With DFT-r2SCAN, we obtain for Ti2Al2C3 (space group C2/m) a mean atomic volume of 11.3 Å^3/atom.

Calculations on double perovskite strontium aluminum tantalate (space group Fm-3m) with mBJ (remark: doubtful) yield a hole effective mass (harmonic mean over directions) of 1.299 m0.

Calculations on SrMgYTaO6 (space group F-43m) with DFT-r2SCAN yield a mean atomic volume of 12.2 Å^3/atom.

Calculations on Cs2SnCl5Br (space group I4mm) (on the lattice of Cs2GeCl5Br) with DFT-PBEsol (remark: doubtful) yield a hole effective mass (harmonic mean over directions) of 1.174 m0.

Calculations on CsTaH6 (space group R-3) with PET-MAD-S 1.6 (machine-learned potential) (remark: doubtful; without LO-TO splitting) yield a highest phonon wavenumber at q = 0 (without LO–TO splitting) of 1910 cm⁻¹.

Calculations on Ni3AgSn3 (space group Cm) with r2SCAN+rVV10 yield a density of electronic states g(E) within roughly 0.2 eV on either side of the Fermi level of 0.488 states/eV per atom.

Calculations on Sn5STe4 (space group C2/m) with DFT-r2SCAN yield a density of 6.161 g/cm³, a mean nearest-neighbor separation of 3.060 Å, a unit cell dimension a of 14.65 Å, a unit cell dimension b of 4.435 Å, a lattice parameter c of 10.81 Å and a β (conventional cell) of 119.4 degrees.

Calculations on Nb3TaRu4 (space group P4/mmm) with WC (remark: doubtful: it includes the strain energy of another functional's geometry) yield a formation energy of -0.22 eV atom⁻¹.

Calculations on CdSnCl6 (space group R-3) (in the CdRhCl6 lattice) with HSE06+BSE yield an E_b (lowest direct exciton) of 0.549 eV, an energy of the first bright exciton of 2.991 eV, a R(589 nm) of 13.52 % and a n(589 nm) of 2.163.

Calculations on PbMoSe3Te (space group Pm) with r2SCAN+rVV10 yield a formation energy of -0.21 eV atom⁻¹.

Calculations on Ba2AgIn4Al3 (space group P-4m2) with DFT (LDA) yield a formation energy of -0.36 eV atom⁻¹.

Calculations on La2YIn3Te6 (space group C2/m) with HSE12s yield a calculated smallest direct gap of 1.234 eV and a hole effective mass (harmonic mean over directions) of 0.178 m0.